Within r²SCAN+rVV10, an unsupported 5-cation-layer Hf0.5Zr0.5O2 (101) slab cleaved from the tetragonal P42/nmc phase (Miller indices referred to a 3.6 × 3.6 × 5.2 Å cell, alternating Hf and Zr planes, under -3% biaxial strain, clean surfaces) (remark: not checked against measurements) is found to have a surface energy (mean of both faces, relative to the equally strained crystal) of 1.4 J/m2, an energy relative to the bulk monoclinic (P21/c) phase without strain of 475.5 meV per cation, an energy of the equally strained crystal that it was cut from relative to the bulk monoclinic (P21/c) phase without strain of 106.5 meV per cation and a vacuum level at the polarization's positive face minus that at its negative face of -0.56 eV.
Within one-shot HSE06 on r²SCAN+rVV10 orbitals and geometries, an unsupported ultrathin film of rutile-phase TiO2 (P42/mnm) consisting of 6 cation planes parallel to (101) (+2% in-plane biaxial strain, unpassivated) (remark: not checked against measurements) is found to have a surface energy (mean of both faces, relative to the equally strained crystal) of 1.0 J/m2.
Within PBEsol on r²SCAN+rVV10 geometries, free-standing Al2O3(010) (θ parent phase, C2/m, thickness of 9 cation layers) (clean slab, indexed to a 11.8 × 2.9 × 5.6 Å bulk cell) (remark: not checked against measurements) is found to have a surface energy (mean of both faces) of 1.9 J/m2, an energy relative to the bulk α (corundum, R-3c) phase of 521.6 meV per cation, an energy of the crystal that it was cut from relative to the bulk α (corundum, R-3c) phase of 94.7 meV per cation and a magnitude of the difference between its faces' vacuum levels of 0.00 eV.
a Pca2_1 ZrO2 (101) slab in vacuum (12 cation layers) ([001] polar axis, 1×2 in-plane supercell, 1 extra O²⁻ on the positive surface and 1 missing from the negative surface per 74 Å²) was studied in r²SCAN on r²SCAN+rVV10 geometries (remark: not checked against measurements), where its surface energy (mean of both faces) equals 1.7 J/m2, its energy relative to the bulk monoclinic (P21/c) phase equals 382.2 meV per cation, its energy of the crystal that it was cut from relative to the bulk monoclinic (P21/c) phase equals 50.0 meV per cation and its vacuum level at the polarization's positive face minus that at its negative face equals 0.59 eV.
The (221) surface of NiSi2 (fluorite structure, unreconstructed, terrace ending in a whole Si-Ni-Si layer, vicinal to (111), lowest-energy edge termination in PBEsol at midway chemical potentials, whose least coordinated atom is Ni with 6 neighbours, stoichiometric) was studied in RPBE on rescaled PBEsol geometries (remark: not checked against measurements), where its surface energy equals 1.0 J/m2.
Within one-shot HSE06 on r²SCAN+rVV10 orbitals and geometries, a substrate-free HfO2 film 6 cation layers thick, cut parallel to the (100) plane of the antipolar Pbca crystal (Miller indices referred to a 10.0 × 5.2 × 5.0 Å cell, under -1.5% biaxial strain, clean surfaces) (remark: not checked against measurements) is found to have a surface energy (mean of both faces, relative to the equally strained crystal) of 2.0 J/m2, an energy relative to the bulk monoclinic (P21/c) phase without strain of 617.6 meV per cation and an energy of the equally strained crystal that it was cut from relative to the bulk monoclinic (P21/c) phase without strain of 79.8 meV per cation.
Within r²SCAN+rVV10//rev-vdW-DF2, the (10-12) surface plane of VSi2 (vanadium disilicide) [P6222] (outer planes as cut: Si/Si2/Si/Si at depths of 0.0/0.4/0.9/1.2 Å) (remark: not checked against measurements) is found to have a surface energy (at mid-range chemical potentials) of 2.5 J/m2.
a freestanding (0001)-oriented α-Ga2O3 (corundum structure, R-3c) film 10 cation layers thick (clean slab, indexed to a 5.0 × 5.0 × 13.4 Å bulk cell) was studied in LDA on r²SCAN+rVV10 geometries (remark: not checked against measurements), where its surface energy (mean of both faces) equals 1.3 J/m2, its energy relative to the bulk β (C2/m) phase equals 167.8 meV per cation, its energy of the crystal that it was cut from relative to the bulk β (C2/m) phase equals -6.1 meV per cation and its magnitude of the difference between its faces' vacuum levels equals 0.00 eV.
Within PBEsol, the (3 -1 1) face of TiN (titanium mononitride) [Fm-3m] (unreconstructed vicinal with (100) terraces, next-to-lowest-energy edge termination in PBEsol with chemical potentials halfway between their limits, least coordinated site 3-coordinate Ti, 0.5 N missing per repeat compared with bulk and terraces) (remark: not checked against measurements) is found to have a surface energy (chemical potentials midway between the pure elements' limits) of 3.0 J/m2.
Within PBEsol on r²SCAN+rVV10 geometries, a freestanding (100)-oriented film of rocksalt ZnO (Fm-3m, 5 cation layers thick) (bare surfaces) (remark: not checked against measurements) is found to have a surface energy (mean of both faces) of 0.7 J/m2, an energy relative to the bulk wurtzite (P63mc) phase of 394.0 meV per cation, an energy of the crystal that it was cut from relative to the bulk wurtzite (P63mc) phase of 226.5 meV per cation and a magnitude of the difference between its faces' vacuum levels of 0.01 eV.
a freestanding (100)-oriented film of rocksalt MgO (Fm-3m, 8 cation layers thick) (bare surfaces) was studied in PBEsol on r²SCAN+rVV10 geometries (remark: not checked against measurements), where its surface energy (mean of both faces) equals 1.0 J/m2, its energy relative to the bulk rock salt (Fm-3m) phase equals 136.8 meV per cation and its magnitude of the difference between its faces' vacuum levels equals 0.00 eV.
Within RPBE//rev-vdW-DF2, the (010) surface plane of Rh2Si [Pnma] (axes: 5.5 × 3.9 × 7.4 Å) (remark: not checked against measurements) is found to have a surface energy of 1.8 J/m2.